* clean AlAs(110), reaction CBr4(g) → CBr3* + Br* (dissociative adsorption; CBr3 goes to the As atom and Br to the Al atom) at two bonded surface atoms (bare Al and bare As), 1.36 nm² cell: HSE06-D3(BJ)//r2SCAN+rVV10 (remark: not checked against measurements) adsorption energy before reaction (negative if bound) -0.96 eV, reaction energy (from the separated reactants to the product) -3.04 eV
* β-Ga₂O₃ in C2/m, V_O, threefold-coordinated O site (two octahedral Ga neighbors), neutral charge state, directionally averaged: r2SCAN + T-matrix and Boltzmann transport (remark: this method missed its lab check; a lower structure may have been missed; this charge state may not be the stable one) lattice thermal conductivity at 300 K (1e17 defects/cm³) 18.7 W/(m K), lattice thermal conductivity at 300 K (1e18 defects/cm³) 18.6 W/(m K), lattice thermal conductivity at 300 K (1e19 defects/cm³) 17.9 W/(m K), lattice thermal conductivity at 300 K (1e20 defects/cm³) 14.9 W/(m K), lattice thermal conductivity at 300 K (1e21 defects/cm³) 8.29 W/(m K)
* an O vacancy near the interface of amorphous Al2O3 on bixbyite In2O3(001), 0.0 Å into the amorphous Al2O3 from interface 2, total charge +1, reaction: H in the O vacancy → the vacancy + H on a nearby anion: r2SCAN meta-GGA (remark: one path at one site in one model; the products have a lower arrangement; only H's modes are counted; not checked against measurements) zero-point correction to the forward barrier (with hydrogen) -0.026 eV, zero-point correction to the forward barrier (with deuterium) -0.018 eV, zero-point correction to the reverse barrier (with hydrogen) -0.183 eV, zero-point correction to the reverse barrier (with deuterium) -0.129 eV, zero-point correction to the reaction energy (with hydrogen) 0.157 eV, zero-point correction to the reaction energy (with deuterium) 0.111 eV
* SiOCH, modeled as methylated amorphous SiO₂ with 2.8 Si-CH₃ and 1.4 OH per nm², dicarbonyl(methylcyclopentadienyl)(nitrosyl)molybdenum adsorbed, 10 Pa gas pressure, 1.45 nm² cell: transition-state theory on rev-vdW-DF2//r2SCAN+rVV10 (remark: not checked against measurements; one patch of a glass that a learned potential made; the slab may have a lower form) log10 of the equilibrium fractional coverage by the intact molecule, ignoring reactions (250 °C) -8.5
* AlHf in Cmcm, disorder due to antisite defects, degree of long-range order η = 0.00, 1 for perfect order, 0 for a random alloy: DFT (PBEsol) (remark: the lattice partly rebuilt itself on relaxing; a cell changed shape, which a film might not allow) typical distance from Al to the nearest Al 2.68 Å, typical distance from Al to the nearest Hf 2.82 Å, typical distance from Hf to the nearest Hf 2.93 Å
* fluorinated α-Al₂O₃(0001) surface with 15.3 bridging F atoms per nm², N atom (in NH; bonded to H, and to F and 2 Al of the surface) of reacted NH (turned into FHN (with F from the slab, on Al)), adsorption density 0.73 nm⁻²: HSE06 ΔSCF on r2SCAN+rVV10 geometries (remark: not checked against measurements; other products may be lower) core-level N 1s binding-energy shift (relative to N bonded to 3 H in gaseous NH3) 1.48 eV
* an isolated pair of neutral B and In atoms, lowest electronic state found, head-on collision, by centre-of-mass energy: scalar-relativistic PBE0 (remark: not checked against measurements) distance of closest approach (at 1000 eV) 0.3953 Å, distance of closest approach (at 3000 eV) 0.2509 Å
* reaction Al(C2H5)2(Cp)* → Al(C2H5)(Cp)* + C2H5* on Al/Sc-terminated Al3Sc(111): r2SCAN+rVV10//rev-vdW-DF2 (remark: the same calculation in rev-vdW-DF2 missed its lab check) activation barrier from the adsorbed reactant 0.50 eV, energy of the transition state relative to the gas-phase reactant -1.18 eV
* Si–C bond cleavage in the SiC or SiCO cluster model Si(CH₂SiH₃)F₂-CH₂SiH₃ by HF₂⁻ in aqueous solution, 3 additional explicit H₂O, etchant at 1 mol L⁻¹, associative reaction path: ωB97M-V/C-PCM//B3LYP-D4 (remark: this method missed its lab check; the change with temperature is unreliable) log10 of the Eyring rate per bond in s⁻¹ (80 °C, 1 mol/L of etchant) -10.5
* rutile TiO2 in P42/mnm, vacancy of Ti, charge -1, spin 1/2, about C1 symmetry, nucleus: Ti with 6 O at 1.80 to 2.24 Å, 2.24 Å from the atom with the most spin: r2SCAN on HSE06 geometries (remark: this charge is never the stable one; the state is in doubt) quadrupole coupling eQVzz/h of ⁴⁷Ti -39.3 MHz, net spin on the atom (in its Voronoi cell) -0.002 electrons
* gaseous Ge(OEt)3⁺, cation of: triethoxogermanium: ωB97M-V//ωB97X-D3(BJ) ground-state spin multiplicity 1
* *MoOF → *MoF + *O on Mo(110) predosed with oxygen to 6.2 atoms nm⁻², 1.12 nm² surface supercell: harmonic transition-state theory on RPBE//rev-vdW-DF2 (remark: the layer rearranges into a higher form than its reference, and a lower one may exist; may be too fast, as any rise to the separated fragments isn't counted) log10 of the forward rate constant in s⁻¹ (200 °C) 5.2, log10 of the forward rate constant in s⁻¹ (300 °C) 6.5, log10 of the forward rate constant in s⁻¹ (400 °C) 7.5
* one silver atom on free-standing graphene with a six-atom hole (one ring) whose 6 rim atoms each carry one fluorine atom, at its adsorption site: r2SCAN+rVV10 Bader charge of Ag 0.02 e, Hirshfeld moment of Ag 0.86 μB, net spin moment 1 μB, shortest Ag-C distance 3.00 Å
* homogeneous gas reaction in which RhCl(CO) oxidatively adds NH₃ to afford RhH(NH₂)Cl(CO): transition-state theory with Eckart tunneling on PW6B95-D3(BJ)//ωB97X-D3(BJ) (remark: the same calculation in ωB97M-V missed its lab check on rates; needs a change of spin, so may be far slower; may be far slower at low pressure) log10 of the rate constant in cm³ molecule⁻¹ s⁻¹ (100 °C, singlet path, high-pressure limit) -18.2, log10 of the rate constant in cm³ molecule⁻¹ s⁻¹ (200 °C, singlet path, high-pressure limit) -17.1, log10 of the rate constant in cm³ molecule⁻¹ s⁻¹ (300 °C, singlet path, high-pressure limit) -16.3, log10 of the rate constant in cm³ molecule⁻¹ s⁻¹ (400 °C, singlet path, high-pressure limit) -15.7
* H₂O adsorbed on the clean adatom–rest-atom reconstructed Si(111)-(2×2) surface, non-dissociative adsorption, θ = 0.65 nm⁻²: RPBE-D3//r2SCAN+rVV10 (remark: the same calculation in r2SCAN+rVV10 missed its lab check) adsorption energy (negative if bound) -0.27 eV
* the gas-phase dissociation InFBr⁺ → InBr + F⁺: ωB97M-V//ωB97X-D3(BJ) (remark: not checked against measurements) dissociation energy at 0 K 11.89 eV